{"formula": "amorphous InGaZnO4 (cooled at 270 K/ps)", "case": "O atom (bonded to 1 In and 2 Ga; 2.55 Å from the defect) at an O vacancy holding one H (charge -1; as H on metal; the missing O was bonded to 1 In, 1 Ga and 2 Zn; nearest metals Ga at 1.9 Å, Zn at 2.1 Å, In at 2.3 Å, Ga at 2.4 Å and Zn at 2.5 Å)", "xc": "HSE06 on r2SCAN geometries", "remark": "such values missed their lab check; a learned potential made the glass; metals trap two of the electrons, and in HSE06 such forms are almost never as stable as charge +1", "quadrupole coupling C_Q of ¹⁷O [MHz]": -5.38}